First-principles data

- SrMgAlSn2 (space group I-4m2), Sn-site Bi, sublattice concentration 1/10: rev-vdW-DF2 density of states within about 0.4 eV of the Fermi energy 0.354 states/eV per atom
- Ca5SbP2 (space group Fmmm), P-site C, sublattice concentration 1/8: DFT-HSE06 density of states within about 0.4 eV of the Fermi energy 0.236 states/eV per atom
- Ba4Mo2SO7 (space group C2/m): DFT-HSE06 (remark: doubtful: a missing or small moment may come from starting with too little spin, or none) density of states within about 0.4 eV of the Fermi energy 0.285 states/eV per atom
- Sc2NO (space group C2/c): DFT-HSE06 density of states within about 0.4 eV of the Fermi energy 0.215 states/eV per atom
- Ba3CaIr2O9 (space group P-3m1), neutral missing O atom (next to 1 Ir), 30 atoms/cell: r²SCAN+rVV10 density of states within about 0.4 eV of the Fermi energy 0.286 states/eV per atom, degree of spin polarisation around EF -60.21 %, total spin moment per cell 7.998 μ_B, highest spin moment of any atom 1.117 μ_B
- Mg5CuNi2O8 (space group P4/mmm), neutral missing Ni atom (site 1 of 2), 32 atoms/cell: DFT-PBEsol density of states within about 0.4 eV of the Fermi energy 0.215 states/eV per atom, degree of spin polarisation around EF 0.97 %, total spin moment per cell 3.24 μ_B, highest spin moment of any atom 1.374 μ_B
- Mg2NiAg (space group Fm-3m), neutral Mg vacancy, 32-atom cell: optB88-vdW density of states within about 0.4 eV of the Fermi energy 0.448 states/eV per atom
- FeCo2Ga (space group Fm-3m), Fe-site Sn, sublattice concentration 1/8: r²SCAN+rVV10 density of states within about 0.4 eV of the Fermi energy 0.458 states/eV per atom, degree of spin polarisation around EF -14.33 %, total spin moment per cell 37.16 μ_B, highest spin moment of any atom 2.989 μ_B
- MgLaSn2 (space group I-42m), Mg-site Au, sublattice concentration 1/8: DFT-r2SCAN density of states within about 0.4 eV of the Fermi energy 0.311 states/eV per atom
- RuRh2CoAl4 (space group C2/m): DFT-r2SCAN density of states within about 0.4 eV of the Fermi energy 0.193 states/eV per atom
- Ta4InC2As (space group P-6m2): HSE12s density of states within about 0.4 eV of the Fermi energy 0.324 states/eV per atom
- Ti8C4NO3 (space group R-3m), C-site Si (site 1 of 2), 25% Si substitution: DFT (LDA) density of states within about 0.4 eV of the Fermi energy 0.423 states/eV per atom